Computed values

Compound	System	Theory	Remark	E_ads before reaction (negative = bound) [eV]	E_rxn (product vs. separated reactants) [eV]
2×1-reconstructed Si(001) with rebonded SB steps, otherwise H-terminated	reaction SiCl4(g) → SiCl3* + Cl* (dissociative adsorption) at the two atoms of the upper terrace's last dimer (bare Si and bare Si), 4.73 nm² surface cell	rev-vdW-DF2//r²SCAN+rVV10	not checked against measurements	-0.40	-2.34